DFT results

## a-SiO₂ (4.1 OH/nm²), reaction C4H12NSi* + H2 → C4H13NSi + H* at a full inhibitor layer of bis(dimethylamino)dimethylsilane (bound by SiMe2(NMe2)2 + H* → SiC4H12N* + C2H7N; 2.1 per nm²), surface cell area 1.45 nm², p = 10 Pa
transition-state theory on r²SCAN+rVV10 results
remark: this method missed its lab check on layers' densities and losses; one patch of a glass that a learned potential made; the slab has a lower form
E_a(from adsorbed state, 250 °C) in the Arrhenius rate law: 2.57 eV
base-10 logarithm of the Arrhenius A factor for reaction from the adsorbed precursor state in s⁻¹ at 250 °C: 11.3
log10 k_fwd (k_fwd in s⁻¹, adsorbed reactant) at 250 °C: -13.4
log10 k_r (reverse reaction, k_r in s⁻¹) at 250 °C: -2.2
Arrhenius-form activation energy for release of the gaseous product from the surface at 250 °C: 0.57 eV
log10 of the pre-exponential factor for product desorption in s⁻¹ at 250 °C: 17.1